Compound & Space group & Method & Ratio of shear modulus times atomic spacing to surface energy by the RPA \\
\hline
ThB6 & No. 221 & derived from r2SCAN, and from the RPA on the lowest face (on RPBE's orbitals, with r2SCAN's relaxation) & 18.7 \\
CrB-type VB & Cmcm & derived from r2SCAN, and from the RPA on the lowest face (on RPBE's orbitals, with r2SCAN's relaxation) & 14.1 \\
SrZn3Ga & No. 107 & derived from r2SCAN, and from the RPA on the lowest face (on RPBE's orbitals, with r2SCAN's relaxation) & 9.1 \\
WSi & No. 129 & derived from r2SCAN, and from the RPA on the lowest face (on RPBE's orbitals, with r2SCAN's relaxation) & 16.0 \\
NbWB2 & No. 38 & derived from r2SCAN, and from the RPA on the lowest face (on RPBE's orbitals, with r2SCAN's relaxation) & 14.8 \\
Re2Al & No. 139 & derived from r2SCAN, and from the RPA on the lowest face (on RPBE's orbitals, with r2SCAN's relaxation) & 12.1 \\
NiSi2 & No. 225 & derived from r2SCAN, and from the RPA on the lowest face (on RPBE's orbitals, with r2SCAN's relaxation) & 10.6 \\
CaGe & No. 63 & derived from r2SCAN, and from the RPA on the lowest face (on RPBE's orbitals, with r2SCAN's relaxation) & 17.4 \\
Zr2AuSb3 & P-4m2 & derived from r2SCAN, and from the RPA on the lowest face (on RPBE's orbitals, with r2SCAN's relaxation) & 12.7 \\
rock-salt ScAs & Fm-3m & derived from r2SCAN, and from the RPA on the lowest face (on RPBE's orbitals, with r2SCAN's relaxation) & 18.9 \\
ReAl & No. 129 & derived from r2SCAN, and from the RPA on the lowest face (on RPBE's orbitals, with r2SCAN's relaxation) & 19.8 \\